{"formula": "(100)-oriented BaZnP surface", "sg": "#12", "case": "thickness t = 11.4 Å", "xc": "r2SCAN+SOC", "theoretical energy gap [eV]": 0.25}
{"formula": "antimonselite (Sb2Se3)", "experimental value": "band gap = 1.15 eV", "xc": "DFT (LDA)", "theoretical energy gap [eV]": 0.85}